First-principles data

orthorhombic AsPO₄ in Pnma, scheme: MBD-FI, parts: layers; HSE06+TS (on r²SCAN+rVV10's structures); interlayer binding energy at the HSE06+TS level 50.4 meV/Å²